- K2Au2TiTe4 (space group No. 21): PBEsol median energy of optical excitations 2.306 eV
- Ta2O5 (space group C2/m), +3% shear strain between [001] and [010]: PBEsol median energy of optical excitations 7.034 eV, ΔE vs. the undeformed cell 1.042 meV/atom, shear component of the stress tensor 0.618 GPa
- CoGaO3 (space group P63/mmc): HSE06+BSE median energy of optical excitations 5.898 eV
- HfZrSi2O8 (space group No. 111), lattice fixed to that of HfZrTi2O8: PBEsol median energy of optical excitations 7.835 eV